Simulation summary

An In atom (bonded to 5 O; 3.30 Å from the defect) at interstitial H (charge -1; as H on metal; nearest metals Zn at 1.7 Å, In at 1.8 Å, In at 2.6 Å, In at 3.3 Å and Ga at 3.7 Å) in amorphous 3:2:1 indium-gallium-zinc oxide was studied in LAK on r2SCAN geometries (remark: such values missed their lab check, which had only other elements; a learned potential made the glass; usually not the lowest form at this charge), where its C_Q(¹¹⁵In) equals -191 MHz. An In atom (bonded to 4 O; 2.90 Å from the defect) at interstitial H (charge -1; as a hydroxyl; nearest metals Zn at 2.1 Å, Zn at 2.4 Å, In at 2.7 Å, In at 2.8 Å and In at 2.9 Å) in amorphous In-Zn oxide (In:Zn = 2:1) was studied in r²SCAN (remark: such values missed their lab check, which had only other elements; a learned potential made the glass; it may ionize in a larger cell; metals trap two of the electrons, and in HSE06 such forms are almost never as stable as charge +1), where its C_Q(¹¹⁵In) equals -350 MHz and its quadrupole asymmetry parameter η equals 0.47. Within r²SCAN, an In atom (bonded to 4 O; 3.77 Å from the defect) at an O vacancy (charge 0; the missing O was bonded to 3 In; nearest metals In at 1.8 Å, In at 2.0 Å, In at 2.6 Å, In at 3.5 Å and In at 3.8 Å) in non-crystalline In2O3 (remark: such values missed their lab check, which had only other elements; a learned potential made the glass; the structure isn't a minimum in HSE06; the sign means little, as η is near 1) is found to have a C_Q(¹¹⁵In) of -117 MHz and a quadrupole asymmetry parameter η of 0.93. An In atom (bonded to 6 O; 3.90 Å from the defect) at an O vacancy (charge +2; the missing O was bonded to 2 In and 2 Zn; nearest metals Zn at 2.3 Å, In at 2.3 Å, In at 2.3 Å, Zn at 2.8 Å and Zn at 3.2 Å) in amorphous 1:1:2 indium-gallium-zinc oxide was studied in HSE06 on r2SCAN geometries (remark: such values missed their lab check, which had only other elements; a learned potential made the glass), where its C_Q(¹¹⁵In) equals -189 MHz. Within LAK on r2SCAN geometries, an In atom (bonded to 5 O; 3.69 Å from the defect) at an O vacancy with one H 4.0 Å away (charge -1; as H on metal; the missing O was bonded to 1 In, 1 Ga and 1 Zn; the metals nearest to the vacant site are Ga at 1.4 Å, In at 1.7 Å, Zn at 2.2 Å, Zn at 3.3 Å and In at 3.5 Å) in non-crystalline InGaZnO4 (remark: such values missed their lab check, which had only other elements; a learned potential made the glass; metals trap two of the electrons, and in HSE06 such forms are almost never as stable as charge +1) is found to have a C_Q(¹¹⁵In) of 266 MHz. Within HSE06 on r2SCAN geometries, an In atom (bonded to 5 O; 3.42 Å from the defect) at interstitial H (charge +1; as a hydroxyl; nearest metals In at 2.5 Å, In at 2.6 Å, In at 2.7 Å, Ga at 2.7 Å and Zn at 3.0 Å) in amorphous 5:1:6 indium-gallium-zinc oxide (remark: such values missed their lab check, which had only other elements; a learned potential made the glass) is found to have a C_Q(¹¹⁵In) of -146 MHz. An In atom (bonded to 6 O; 3.87 Å from the defect) at an O vacancy holding one H (charge -1; as H on metal; the missing O was bonded to 1 In, 1 Ga and 2 Zn; nearest metals Zn at 1.6 Å, Ga at 1.7 Å, Zn at 2.0 Å, In at 2.6 Å and Zn at 3.2 Å) in amorphous In-Ga-Zn oxide (In:Ga:Zn = 4:2:3) was studied in HSE06 on r2SCAN geometries (remark: such values missed their lab check, which had only other elements; a learned potential made the glass; it may ionize in a larger cell; metals trap two of the electrons, and in HSE06 such forms are almost never as stable as charge +1; the sign means little, as η is near 1), where its C_Q(¹¹⁵In) equals -287 MHz. Within r²SCAN, an In atom (bonded to 6 O at 2.12 to 2.39 Å) in a-In-Ga-O (cation ratio In:Ga = 3:1) (pristine, quenched model 5) (remark: such values missed their lab check, which had only other elements; a learned potential made the glass; the sign means little, as η is near 1) is found to have a C_Q(¹¹⁵In) of 198 MHz and a quadrupole asymmetry parameter η of 0.94. Within r²SCAN, an In atom (with a share of the trapped electrons; neighbours O at 2.12, 2.14, 2.20 and 2.25 Å; H at 1.80 Å; nearest metal In at 3.10 Å; 1.8 Å from the defect) at an O vacancy with one H 2.6 Å away (charge -1; as H on metal; the missing O was bonded to 2 In and 1 Ga; the metals nearest to the vacant site are Ga at 1.6 Å, In at 1.9 Å, In at 2.0 Å, Ga at 3.6 Å and In at 3.7 Å) in amorphous In-Ga oxide (In:Ga = 1:1) (remark: such values missed their lab check, which had only other elements; a learned potential made the glass; metals trap two of the electrons, and in HSE06 such forms are almost never as stable as charge +1) is found to have a C_Q(¹¹⁵In) of -291 MHz and a quadrupole asymmetry parameter η of 0.66. An In atom (bonded to 5 O; 3.95 Å from the defect) at an O vacancy holding one H (charge +1; as H on metal; the missing O was bonded to 2 In and 1 Ga; nearest metals Ga at 1.9 Å, In at 1.9 Å, In at 2.5 Å, Ga at 2.9 Å and Zn at 3.0 Å) in amorphous In-Ga-Zn oxide (In:Ga:Zn = 2:3:1) was studied in LAK on r2SCAN geometries (remark: such values missed their lab check, which had only other elements; a learned potential made the glass), where its C_Q(¹¹⁵In) equals 333 MHz. Within LAK on r2SCAN geometries, an In atom (bonded to 7 O; to 6 O without the defect; 2.56 Å from the defect) at interstitial H (charge +1; as a hydroxyl; nearest metals In at 2.5 Å, In at 2.6 Å, Ga at 2.6 Å, In at 3.0 Å and In at 3.3 Å) in a-In-Ga-O (cation ratio In:Ga = 2:1) (remark: such values missed their lab check, which had only other elements; a learned potential made the glass; the sign means little, as η is near 1) is found to have a C_Q(¹¹⁵In) of 243 MHz. An In atom (bonded to 5 O; 3.43 Å from the defect) at an O vacancy holding two H (charge +2; as one H on metal and a hydroxyl; the missing O was bonded to 3 In and 1 Ga; nearest metals Ga at 1.8 Å, In at 2.2 Å, In at 2.5 Å, In at 2.8 Å and In at 3.6 Å) in amorphous 10:1:1 indium-gallium-zinc oxide was studied in HSE06 on r2SCAN geometries (remark: such values missed their lab check, which had only other elements; a learned potential made the glass; includes a lasting rearrangement of the glass; the sign means little, as η is near 1), where its C_Q(¹¹⁵In) equals 177 MHz. An In atom (bonded to 5 O; to 4 O without the defect; 3.12 Å from the defect) at interstitial H (charge -1; as H on metal; nearest metals Zn at 1.7 Å, In at 2.2 Å, In at 2.4 Å, Zn at 3.1 Å and In at 3.1 Å) in a-In-Zn-O (cation ratio In:Zn = 5:1) was studied in r²SCAN (remark: such values missed their lab check, which had only other elements; a learned potential made the glass; usually not the lowest form at this charge; includes a lasting rearrangement of the glass), where its C_Q(¹¹⁵In) equals -55 MHz and its quadrupole asymmetry parameter η equals 0.85. An In atom (bonded to 5 O at 2.07 to 2.33 Å) in a-In-Ga-O (cation ratio In:Ga = 1:2) (pristine, quenched model 3) was studied in HSE06 on r2SCAN geometries (remark: such values missed their lab check, which had only other elements; a learned potential made the glass), where its C_Q(¹¹⁵In) equals 286 MHz. An In atom (bonded to 6 O; 3.84 Å from the defect) at an O vacancy (charge 0; the missing O was bonded to 2 In and 1 Zn; nearest metals In at 1.6 Å, Zn at 1.6 Å, In at 2.1 Å, Zn at 2.9 Å and Zn at 3.2 Å) in a-In-Zn-O (cation ratio In:Zn = 1:2) was studied in LAK on r2SCAN geometries (remark: such values missed their lab check, which had only other elements; a learned potential made the glass; the sign means little, as η is near 1), where its C_Q(¹¹⁵In) equals 175 MHz. Within LAK on r2SCAN geometries, an In atom (with a share of the trapped electrons; neighbours O at 2.17, 2.21 and 2.23 Å; nearest metal Zn at 2.85 Å; 1.56 Å from the defect) at an O vacancy holding one H (charge -1; as H on metal; the missing O was bonded to 1 In and 3 Zn; nearest metals In at 1.6 Å, Zn at 2.0 Å, Zn at 2.0 Å, Zn at 2.2 Å and Zn at 3.1 Å) in amorphous 2:1:3 indium-gallium-zinc oxide (remark: such values missed their lab check, which had only other elements; a learned potential made the glass; it may ionize in a larger cell; metals trap two of the electrons, and in HSE06 such forms are almost never as stable as charge +1) is found to have a C_Q(¹¹⁵In) of -240 MHz and a quadrupole asymmetry parameter η of 0.63. Within r²SCAN, an In atom (bonded to 6 O at 2.12 to 2.42 Å) in amorphous 5:1:3 indium-gallium-zinc oxide (pristine, quenched model 6) (remark: such values missed their lab check, which had only other elements; a learned potential made the glass) is found to have a C_Q(¹¹⁵In) of -159 MHz and a quadrupole asymmetry parameter η of 0.51. Within HSE06 on r2SCAN geometries, an In atom (bonded to 5 O; 3.93 Å from the defect) at an O vacancy (charge +2; the missing O was bonded to 4 In; nearest metals In at 2.0 Å, In at 2.6 Å, In at 2.6 Å, In at 2.7 Å and In at 3.6 Å) in amorphous In-Ga-Zn oxide (In:Ga:Zn = 4:1:1) (remark: such values missed their lab check, which had only other elements; a learned potential made the glass; includes a lasting rearrangement of the glass) is found to have a C_Q(¹¹⁵In) of 357 MHz. An In atom (bonded to 5 O; 2.68 Å from the defect) at interstitial H (charge -1; as H on metal; nearest metals Zn at 1.6 Å, In at 2.0 Å, In at 2.7 Å, Zn at 2.7 Å and Zn at 2.8 Å) in a-In-Zn-O (cation ratio In:Zn = 1:1) was studied in LAK on r2SCAN geometries (remark: such values missed their lab check, which had only other elements; a learned potential made the glass; usually not the lowest form at this charge; includes a lasting rearrangement of the glass; the sign means little, as η is near 1), where its C_Q(¹¹⁵In) equals -159 MHz. Within HSE06 on r2SCAN geometries, an In atom (bonded to 4 O; to 5 O without the defect; 2.30 Å from the defect) at an O vacancy (charge +2; the missing O was bonded to 2 In and 1 Zn; nearest metals In at 2.2 Å, In at 2.3 Å, Zn at 2.5 Å, Zn at 2.9 Å and Ga at 3.5 Å) in amorphous In-Ga-Zn oxide (In:Ga:Zn = 2:1:2) (remark: such values missed their lab check, which had only other elements; a learned potential made the glass) is found to have a C_Q(¹¹⁵In) of 267 MHz. An In atom (bonded to 5 O; to 6 O without the defect; 2.17 Å from the defect) at an O vacancy (charge +2; the missing O was bonded to 2 In and 2 Zn; nearest metals In at 2.0 Å, In at 2.2 Å, Zn at 2.6 Å, Zn at 2.9 Å and Zn at 3.1 Å) in amorphous 3:1:1 indium-gallium-zinc oxide was studied in r²SCAN (remark: such values missed their lab check, which had only other elements; a learned potential made the glass; includes a lasting rearrangement of the glass), where its C_Q(¹¹⁵In) equals 107 MHz and its quadrupole asymmetry parameter η equals 0.76. Within LAK on r2SCAN geometries, an In atom (bonded to 5 O; 3.33 Å from the defect) (the higher in coupling of 2 such) at an O vacancy holding two H (charge 0; as two H on metals; the missing O was bonded to 1 In and 3 Zn; nearest metals In at 2.0 Å, Zn at 2.1 Å, Zn at 2.1 Å, Zn at 2.3 Å and In at 3.3 Å) in a-In-Zn-O (cation ratio In:Zn = 1:3) (remark: such values missed their lab check, which had only other elements; a learned potential made the glass) is found to have a C_Q(¹¹⁵In) of 308 MHz. Within LAK on r2SCAN geometries, an In atom (with a share of the trapped electrons; neighbours O at 2.25, 2.26, 2.29 and 2.61 Å; nearest metal Ga at 2.73 Å; 2.8 Å from the defect) at interstitial H (charge -1; as a hydroxyl; nearest metals Ga at 2.5 Å, Ga at 2.5 Å, Ga at 2.8 Å, In at 2.8 Å and In at 3.0 Å) in amorphous 1:2:1 indium-gallium-zinc oxide (remark: such values missed their lab check, which had only other elements; a learned potential made the glass; it may ionize in a larger cell; metals trap two of the electrons, and in HSE06 such forms are almost never as stable as charge +1; includes a lasting rearrangement of the glass) is found to have a C_Q(¹¹⁵In) of -331 MHz and a quadrupole asymmetry parameter η of 0.73. An In atom (bonded to 5 O; 1.89 Å from the defect) at an O vacancy (charge +2; the missing O was bonded to 1 In, 2 Ga and 1 Zn; nearest metals In at 1.9 Å, Ga at 2.2 Å, Zn at 2.2 Å, Ga at 2.3 Å and Zn at 2.9 Å) in amorphous 2:1:1 indium-gallium-zinc oxide was studied in HSE06 on r2SCAN geometries (remark: such values missed their lab check, which had only other elements; a learned potential made the glass), where its C_Q(¹¹⁵In) equals 267 MHz.